Computed values

interstitial H in a non-crystalline In-Ga-Sn mixed oxide (In:Ga:Sn = 4:1:1 by moles of metal), 155-atom sample no. 2, Fermi level at the conduction band minimum, against ½H2; r²SCAN (remark: a learned potential made the glass; not checked against measurements; includes a lasting rearrangement of the glass); minimum formation energy across sites in the -1 charge state (O–H configuration with two electrons trapped nearby): -0.10 eV
amorphous 2:1:1 indium-gallium-zinc oxide, In atom (bonded to 5 O; 2.85 Å from the defect) at interstitial H (charge +1; as a hydroxyl; nearest metals Ga at 2.3 Å, In at 2.6 Å, In at 2.8 Å, Ga at 3.1 Å and In at 3.2 Å); LAK on r²SCAN geometries (remark: such values missed their lab check, which had only other elements; a learned potential made the glass; includes a lasting rearrangement of the glass); quadrupole coupling constant C_Q of ¹¹⁵In: 288 MHz
4H-SiC, (S_C–V_Si) defect complex, 4H polytype, charge +1, spin 3/2, on the hexagonal site of Si and the quasi-cubic site of C, about Cs symmetry, nucleus: Si with 4 C at 1.85 to 1.89 Å, 1.85 Å from the atom with the most spin, mean of 2 alike; HSE06 (remark: a state with opposed spins is lower; the ground state is unsure; the isotropic part lacks core polarization); eigenvalue of A(²⁹Si) closest to zero: 10.6 MHz; middle principal silicon-29 HFC value by magnitude: 10.9 MHz; largest-magnitude principal component of A(²⁹Si): 11.3 MHz
prereaction complex for the ligand exchange SnHCl(g) + AlH₃(g) → SnH₂(g) + AlH₂Cl(g), singlet; ωB97M-V//ωB97X-D3(BJ) (remark: not checked against measurements); ΔH(298 K) relative to separated reactants: -126.6 kJ/mol
Ge:Cd (Fd-3m, 3.12 at.% substitutional, N_Cd = 1.4×10²¹ cm⁻³), periodic array of neutral dopants, at the undoped r2SCAN lattice, no spin-orbit coupling, conduction band edge taken at L; TASK on r²SCAN geometries (remark: not checked against measurements); impurity scattering potential for holes (rms matrix element times cell volume) at q = 0.78 Å⁻¹ and 0.40 eV from the valence band edge: 230 eV Å³
elementary step RhH(PF₃)₄* → RhH(PF₃)₃* + PF₃* over Rh(111) in the presence of 5.7 preadsorbed CO species per nm², 1.57 nm² cell; harmonic transition-state theory on RPBE//rev-vdW-DF2 (remark: any barrier to entering the layer is left out; may be too fast, as any rise to the separated fragments isn't counted); log10 γ (reaction probability per gas-phase collision with the surface, no blocking by the layer, 300 °C): -28.0
breakdown of CH₃NC(CH₃)(O)NCH₂ already adsorbed on cobalt (0001) into CH₃NC(CH₃)O* and CH₂N*; r²SCAN+rVV10//rev-vdW-DF2 (remark: not checked against measurements); reaction energy with each species adsorbed separately: -1.31 eV
α-cristobalite SiO2(101) with 4.9 F per nm², then modified (added HF: 0.6 per nm²), recoil ejection of OH from the surface, kick along the outward normal to the group OH as a whole, which has 1 O-Si bond to the surface and whose O lies 0.61 Å below the highest atom, 1.63 nm² cell at 0 K, one trajectory after a recoil of 8.219 eV; r²SCAN molecular dynamics; upward displacement of the OH after 5.74 fs: 0.54 Å; upward displacement of the OH after 12.31 fs: 1.05 Å; upward displacement of the OH after 20.28 fs: 1.54 Å; upward displacement of the OH after 31.49 fs: 2.03 Å; upward displacement of the OH after 47.81 fs: 2.51 Å; upward displacement of the OH after 70.31 fs: 3.01 Å
bare (0001) surface of β-Si₃N₄ in a reconstructed form, one impact of a neutral 25 eV Br atom, incident along the normal, on a line that passes 1.78 Å from N 0.8 Å below the top and 0.46 Å from Si 1.9 Å below the top, slab at 0 K, depths below the host's highest atom, negative above it; r²SCAN molecular dynamics (remark: one trajectory, not a mean); Ek(projectile) at t = 1.2 fs: 25.28 eV; Ek(projectile) at t = 9.2 fs: 25.51 eV; Ek(projectile) at t = 17.2 fs: 25.62 eV; Ek(projectile) at t = 25.2 fs: 24.06 eV; Ek(projectile) at t = 34.8 fs: 14.89 eV; Ek(projectile) at t = 37.4 fs: 10.54 eV
the aqueous cleavage of the Si-O bond of SiH2(GeH3)-OH (a cluster model of SiGe) by HF, 3 further explicit waters, etchant at 1 mol/L, associative path; LC-ωPBE-D3(BJ)/SMD//B3LYP-D4 (remark: this method missed its lab check; the change with temperature is unreliable); log10 of the Eyring rate constant per bond (s⁻¹) at 80 °C and 1 M etchant: 2.9
the reaction Si2H6* → 2 SiH3* on Si-terminated tetragonal MoSi2(112) precovered with 1.8 C6H6 per nm², 1.65 nm² cell; harmonic transition-state theory on rev-vdW-DF2 (remark: this method missed its lab check on clean surfaces' barriers); log10 of the forward rate coefficient in s⁻¹ at 200 °C: 1.4; log10 of the forward rate coefficient in s⁻¹ at 300 °C: 3.1; log10 of the forward rate coefficient in s⁻¹ at 400 °C: 4.3; log10 γ (reaction probability per gas-phase collision with the surface, no blocking by the layer, 300 °C): -7.9
c-In₂O₃, Ag_In, in its lowest form at each charge; HSE06 (remark: the supercell may bias an open shell's anisotropy; not checked against measurements); lowest eigenvalue of the elastic dipole tensor in charge state +1, with the Fermi level at the VBM (positive for lattice expansion): -5.4 eV; median eigenvalue of Pij for q = +1 and EF = Ev (positive = lattice expansion): -1.6 eV; maximum eigenvalue of the elastic dipole tensor Pij for q = +1 and EF = E_VBM (positive = expansive): 0.0 eV
a single Ag adatom on Ru(0001) under 1.5% of biaxial tension; RPBE (remark: not checked against measurements); lowest hopping diffusion barrier: 0.058 eV
5-layer stack of BN in Ab Ca Ac Ca Ab stacking, sites lettered from the bottom, anions in capitals; rev-vdW-DF2 (remark: not checked against measurements; this method probably binds layers somewhat too strongly); interlayer E_bind (per interface): 21.26 meV/Å^2
a-In-Ga-O (cation ratio In:Ga = 1:5), In atom (bonded to 6 O; 3.52 Å from the defect) at an O vacancy holding one H (charge -1; as H on metal; the missing O was bonded to 3 Ga; nearest metals Ga at 2.0 Å, Ga at 2.2 Å, Ga at 2.2 Å, Ga at 3.4 Å and In at 3.5 Å); r²SCAN (remark: not checked against measurements; a learned potential made the glass; it may ionize in a larger cell; metals trap two of the electrons, and in HSE06 such forms are almost never as stable as charge +1; without the cell's charged background, about 0.2 eV higher per unit of positive charge; with the core hole its sign may differ); initial-state In 1s core-level binding energy shift relative to the In average in the defect-free film: -0.17 eV; initial-state chemical shift of the In 1s XPS binding energy from the same atom's defect-free value: -0.42 eV
reaction Ir(EtCp)(cod)* → Ir(cod)* + (EtCp)* on Ir(100), cod: 1,5-cyclooctadiene; rev-vdW-DF2 (remark: this method missed its lab check; DFT didn't follow the whole path); reaction barrier measured from the adsorbed reactant: 0.15 eV; transition-state level on the energy profile, with the gas-phase reactant as zero: -1.66 eV
polar orthorhombic (Pca21) HfO2 with N on 3.12% of the anion sites and H on 3.12% of the anion sites, stress-free, Hf32O60N2H2 cell; r²SCAN+rVV10; CN_eff(Hf): 6.8; average first-shell bond length of Hf: 2.132 Å; CN_eff(O): 3.4; average first-shell bond length of O: 2.131 Å; CN_eff(N): 3.9; average first-shell bond length of N: 2.097 Å
monoclinic (P21/c) Hf0.75Zr0.25O2 with Si on 6.25% of the cation sites, stress-free, one quasi-random Hf23Zr7Si2O64 cell; HSE06; mean static dielectric constant at fixed strain: 17.2; ε_min^S (static, smallest principal value): 14.8; intermediate principal static κ at fixed strain: 17.4; largest principal low-frequency dielectric constant, clamped (fixed strain): 19.4
baddeleyite-type HfO₂, (Mg_Hf–Cuᵢ) defect complex, charge +1, atom: Mg with 7 O at 2.02 to 2.58 Å and 1 Cu at 2.51 Å, part of the defect; r²SCAN; ground-state Bader charge of Mg: 1.70 e
[La(C₂H₄O₇P₂)(H₂O)₅]⁻ in aqueous solution, dodecahedral, singlet, ligand bound by 3 phosphoryl O, protonated at alcohol O; ligand, in any protonation state: 1-hydroxyethane-1,1-diphosphonate; B3LYP-D4/C-PCM with 12 explicit outer waters; mean lanthanum–phosphoryl oxygen bond length: 2.580 Å; average La–O distance to the coordinated water molecules: 2.651 Å; nHB donated to outer-shell waters: 7
amorphous 3:1:1 indium-gallium-zinc oxide, Zn atom (bonded to 3 O and 1 H; to 4 O without the defect; 1.69 Å from the defect) at an O vacancy with one H 2.2 Å away (charge -1; as H on metal; the missing O was bonded to 2 In and 1 Zn; the metals nearest to the vacant site are In at 1.6 Å, Zn at 1.7 Å, In at 2.4 Å, Ga at 3.3 Å and In at 3.5 Å); r²SCAN (remark: such values missed their lab check; a learned potential made the glass; it may ionize in a larger cell; metals trap two of the electrons, and in HSE06 such forms are almost never as stable as charge +1; the sign means little, as η is near 1); ⁶⁷Zn quadrupolar coupling constant C_Q: -9.6 MHz; electric field gradient asymmetry parameter: 0.97
bare C54-TiSi2(001), Cl atom (bonded to Mo) of intact adsorbed MoCl5, coverage 0.64 per nm²; r²SCAN+rVV10 (remark: the thin slab distorts; the surface is metastable, as it has a lower form; at best metastable, as a reacted form is lower); length of the Cl–Mo bond: 2.38 Å; perpendicular height above the outermost heavy atom of the adsorbate-free substrate: 4.4 Å
rhombohedral MoS₂, Pt_Mo; r²SCAN+rVV10 with HSE06 band edges; 0–0 transition energy for electron capture starting from charge state 0: 0.76 eV; reorganization energy for electron capture by the q = 0 defect: 0.06 eV; emission bandwidth at room temperature for electron capture by a center of charge 0: 0.13 eV
amorphous In-Ga oxide (In:Ga = 3:1), O atom (neighbours Ga at 1.83 Å (which has 5 O), Ga at 1.99 Å (6 O), In at 2.14 Å (5 O), In at 2.36 Å (5 O); 2.85 Å from the defect) at an O vacancy (charge 0; the missing O was bonded to 4 In; nearest metals In at 1.7 Å, In at 2.3 Å, In at 2.6 Å, In at 2.7 Å and Ga at 2.9 Å); r²SCAN with a full core hole (remark: such values missed their lab check; a learned potential made the glass; it may ionize in a larger cell); change in oxygen K-edge X-ray absorption onset energy from that of the same atom without the defect: -0.49 eV; O K-edge NEXAFS centroid shift referenced to the same atom without the defect: -0.12 eV